First-principles data

[rev-vdW-DF2] γ-TiAl(110) slab with one S-for-Al substitution 2.7 Å from its Al-terminated surface, indices of the four-atom cell: height of S above the clean surface's top atoms = -2.58 Å, displacement of S from the lattice site = 0.16 Å, distance from S to the nearest Al = 2.63 Å, distance from S to the nearest Ti = 2.69 Å, Bader charge of S = -1.45 e, largest displacement of a host atom = 0.12 Å